First-principles data

1. ordered W0.8Mo0.2Si2 (C2/m, No. 12): MACE-MPA-0 (machine-learned potential) lowest Γ-point phonon frequency excluding acoustic modes (imaginary reported as negative) 89.17 1/cm
2. Ba3NF3 (P21/m): PET-MAD-S 1.6 (machine-learned potential) lowest Γ-point phonon frequency excluding acoustic modes (imaginary reported as negative) 43.93 1/cm
3. YMnC2 (P63/mmc, No. 194): GGA-PBEsol lowest Γ-point phonon frequency excluding acoustic modes (imaginary reported as negative) 145.5 1/cm
4. CdSiPAs (Cc, No. 9): PET-OMat-S (machine-learned potential) lowest Γ-point phonon frequency excluding acoustic modes (imaginary reported as negative) 56.76 1/cm
5. Ta2WMn (P4/mmm): GGA-PBEsol lowest Γ-point phonon frequency excluding acoustic modes (imaginary reported as negative) 104.5 1/cm
6. Hf4ZnGa (P4/mcc, No. 124): GGA-PBEsol lowest Γ-point phonon frequency excluding acoustic modes (imaginary reported as negative) 76.85 1/cm
7. V8Sn (I4/mmm, No. 139): PET-OMat-S (machine-learned potential) lowest Γ-point phonon frequency excluding acoustic modes (imaginary reported as negative) 103.2 1/cm
8. AlSiO3 (P-31m): GGA-PBEsol lowest Γ-point phonon frequency excluding acoustic modes (imaginary reported as negative) 265.2 1/cm
9. ordered Ta0.2Nb0.8Ru (P4/m, No. 83): PET-OMAD-S (machine-learned potential) lowest Γ-point phonon frequency excluding acoustic modes (imaginary reported as negative) 71.18 1/cm
10. UMn4P2 (P42/mnm, No. 136): LDA lowest Γ-point phonon frequency excluding acoustic modes (imaginary reported as negative) 94.73 1/cm
11. TiCuSn4 (P4/mcc, No. 124): r²SCAN lowest Γ-point phonon frequency excluding acoustic modes (imaginary reported as negative) 53.85 1/cm
12. ScPtCu (I4mm, No. 107): SevenNet-l3i5 (machine-learned potential) lowest Γ-point phonon frequency excluding acoustic modes (imaginary reported as negative) 102.6 1/cm
13. ScZrSnC (P63mc, No. 186): GGA-PBEsol lowest Γ-point phonon frequency excluding acoustic modes (imaginary reported as negative) 61.98 1/cm
14. Ni5Ga2Si (I4/mmm, No. 139): SevenNet-0 (machine-learned potential) lowest Γ-point phonon frequency excluding acoustic modes (imaginary reported as negative) 98.74 1/cm
15. LaNi2GeSb (P4/nmm, No. 129): PET-OMat-S (machine-learned potential) lowest Γ-point phonon frequency excluding acoustic modes (imaginary reported as negative) 37.84 1/cm
16. V8Cr (I4/mmm, No. 139): SevenNet-l3i5 (machine-learned potential) lowest Γ-point phonon frequency excluding acoustic modes (imaginary reported as negative) 110.3 1/cm
17. IrGa2O6 (Pnnm): MACE-MPA-0 (machine-learned potential) lowest Γ-point phonon frequency excluding acoustic modes (imaginary reported as negative) 65.17 1/cm
18. BaMgAsH (P4/nmm, No. 129): LDA lowest Γ-point phonon frequency excluding acoustic modes (imaginary reported as negative) 78.59 1/cm
19. Ag2CuSn (Pmmn, No. 59): PET-OMat-S (machine-learned potential) lowest Γ-point phonon frequency excluding acoustic modes (imaginary reported as negative) 16.98 1/cm
20. SrMg2Rh (Cmcm, No. 63): PET-OMAD-S (machine-learned potential) lowest Γ-point phonon frequency excluding acoustic modes (imaginary reported as negative) 66.01 1/cm
21. Au5Ag6Zn (Immm, No. 71): PET-OMat-S (machine-learned potential) lowest Γ-point phonon frequency excluding acoustic modes (imaginary reported as negative) 43.43 1/cm
22. RbZnP (P63/mmc, No. 194): PET-OMat-S (machine-learned potential) lowest Γ-point phonon frequency excluding acoustic modes (imaginary reported as negative) 48.96 1/cm
23. Sc2Sb2Se3Te3 (Cm, No. 8): rVV10 lowest Γ-point phonon frequency excluding acoustic modes (imaginary reported as negative) 43.14 1/cm
24. Fe2Co2Pd (I4/mmm, No. 139): GGA-PBEsol lowest Γ-point phonon frequency excluding acoustic modes (imaginary reported as negative) 132.6 1/cm